Simulation summary

[LDA] SnSi₃Ge₄ in R3m, no. 160, -2.25% biaxial strain in (0001), no Poisson relaxation: density of states within about 0.2 eV of the Fermi energy = 0.085 states/eV per atom, total energy per atom referenced to zero strain = 13.15 meV per atom, average in-plane normal stress (+ tensile, − compressive) = -4.292 GPa
[LDA] Ge₂SbGaTe₅ in P3m1, no. 156, +1.6% biaxial strain in (0001), no Poisson relaxation: density of states within about 0.2 eV of the Fermi energy = 0.281 states/eV per atom
[PBEsol] MoWNb in P3m1, no. 156, -3% biaxial strain in (0001), no Poisson relaxation (remark: doubtful: the average over energy may be far from the value at the Fermi level itself, and can even change the other way): density of states within about 0.2 eV of the Fermi energy = 0.468 states/eV per atom
[PBEsol] Ni₃CoGeSi₃ in Pm, no. 6, shear strain of +4.5% between the [100] and [010] directions: density of states within about 0.2 eV of the Fermi energy = 0.279 states/eV per atom, total energy per atom referenced to zero strain = 10.88 meV per atom, stress in shear = 6.414 GPa
[PBE] NbAlPbLaO₆ in F4̄3m, no. 216, at 20 GPa: density of states within about 0.2 eV of the Fermi energy = 0.479 states/eV per atom
[r2SCAN+rVV10] W4BSe in I-4m2, on the lattice of W4BS: density of states within about 0.2 eV of the Fermi energy = 0.731 states/eV per atom
[PBE] PbSnNi₃S₂ in R3̄m, no. 166: density of states within about 0.2 eV of the Fermi energy = 0.523 states/eV per atom
[r²SCAN] AgAu in Pm3̄m, no. 221: density of states within about 0.2 eV of the Fermi energy = 0.259 states/eV per atom
[r²SCAN] Zn2C in Pnnm: density of states within about 0.2 eV of the Fermi energy = 0.089 states/eV per atom
[LDA] NiMo₃Ti₂ in Cm, no. 8, at 6 GPa: density of states within about 0.2 eV of the Fermi energy = 1.111 states/eV per atom
[PBEsol] Al₂CoRu in P4/mmm, no. 123, (001) in-plane biaxial strain of -0.8%: density of states within about 0.2 eV of the Fermi energy = 0.559 states/eV per atom, mean Fermi velocity ⟨vF⟩ = 3.971 10⁵ m/s, total energy per atom referenced to zero strain = 1.829 meV per atom, average in-plane normal stress (+ tensile, − compressive) = -2.781 GPa
[TPSS] C15 HfV2 in Fd-3m: density of states within about 0.2 eV of the Fermi energy = 2.207 states/eV per atom
[PW91] MnTaB₂ in Amm2, no. 38, (010) in-plane biaxial strain of +1.5%: density of states within about 0.2 eV of the Fermi energy = 0.565 states/eV per atom, mean Fermi velocity ⟨vF⟩ = 2.965 10⁵ m/s
[r²SCAN] Ni₃Pt₂Fe₃ in Pmmm, no. 47, shear strain of +4.5% between the [100] and [010] directions: density of states within about 0.2 eV of the Fermi energy = 0.517 states/eV per atom, spin polarisation near the Fermi level = -48.20 %, largest local magnetic moment (spin contribution) = 3.237 Bohr magnetons
[r²SCAN] Th2Al in I4/mcm: density of states within about 0.2 eV of the Fermi energy = 0.887 states/eV per atom
[PBEsol] ZrNb2C3 in P-3m1: density of states within about 0.2 eV of the Fermi energy = 0.308 states/eV per atom, ħω_p (directional average) = 5.562 eV, free-carrier plasma energy in the ab plane = 5.614 eV, c-axis Drude plasma frequency = 5.457 eV, directionally averaged resistivity–mean free path product = 10.98 10⁻¹⁶ Ω m², (ρλ)_ab = 10.84 10⁻¹⁶ Ω m²